r²SCAN0 predicts that CaLu5Sc5SiO18 in Pmc21 has an atomic volume of 12 Å3/atom. r²SCAN+rVV10 gives Cs5BiHfO3 in P21/m an elongation of the equilibrium morphology of 1.5, a particle flatness (Wulff model) of 1.08, a relative area of the most exposed facet family in the Wulff construction of 22 %, an average surface energy of the equilibrium crystal shape of 0.35 J/m2, an energy of formation of a 5 nm nanocrystal of -1.766 eV atom⁻¹ and an equilibrium morphology sphericity of 0.90.